Calculated properties

DD-RSH-CAM gives rhodium at the titanium position in tetragonal perovskite BTO (remark: the perfect host is probably unstable at 0 K; a charge may not be stable) an emission linewidth at 300 K for electron capture by the 0 charge state of 0.69 eV.